DFT (PBEsol) predicts that monoclinic Cd₂Hg₃STe₄ in Cm (under uniaxial strain of -0.8% in the [010] direction) has a strain-induced change in total energy of 0.269 meV atom⁻¹ and a σ (uniaxial, tension positive) of -0.331 GPa.